First-principles data

compound, symmetry, system, method, remark, result
cubic NbC, -, "substitutional Mg on the Nb site, 1 out of 16", r²SCAN+SOC, -, density of electronic states g(E) within roughly 0.4 eV on either side of the Fermi level 0.348 states/eV per atom
monoclinic ordered AgAl0.5Ga0.5Se2, "Pc, #7", -, PET-OMAD-S (machine-learned potential), -, "shear modulus (VRH average) 16.75 GPa; Young's modulus (Voigt–Reuss–Hill average) 45.77 GPa; frequency of the highest optical mode at Γ in the computed cell 354.6 cm⁻¹; E_mix (ref. AgAlSe2 and AgGaSe2, both Pna21) 1.506 meV/atom; Poisson's ratio (Voigt–Reuss–Hill average) 0.366; longitudinal sound speed in the polycrystalline material 3.841 km s⁻¹"
cubic Fe13Ge3, "Pm-3m, #221", "substitutional Sb on the Ge site, 1 out of 6", DFT-PBEsol, -, density of electronic states g(E) within roughly 0.4 eV on either side of the Fermi level 0.940 states/eV per atom; spin polarisation near the Fermi level -3.94 %; net spin magnetization integrated over the cell 49.77 μ_B; largest single-site spin moment (m_max) 2.516 μ_B
cubic SnS2, "Fd-3m, #227", "substitutional Mo on the Sn site, 1 out of 16", DFT (LDA), -, net spin magnetization integrated over the cell 2.001 μ_B; largest single-site spin moment (m_max) 1.207 μ_B
TaNb2P3, Cm, "neutral H interstitial, 48-atom cell, from the pure elements", DFT (LDA), doubtful: it includes the strain energy of another functional's geometry, defect formation enthalpy ΔHf -0.68 eV
trigonal HfPd3Al2, "P-3m1, #164", -, DFT-r2SCAN, -, cell length a 4.441 Å; lattice parameter c 10.98 Å
2H-TaSe2, "P6_3/mmc, #194", "substitutional Pb on the Ta site, x_Pb = 25%", rVV10, -, density of electronic states g(E) within roughly 0.4 eV on either side of the Fermi level 0.737 states/eV per atom
Zn2BiSbO6, R-3, "neutral Zn vacancy, 40-atom cell, from the pure elements", PET-OMAD-S (machine-learned potential), -, defect formation enthalpy ΔHf 4.28 eV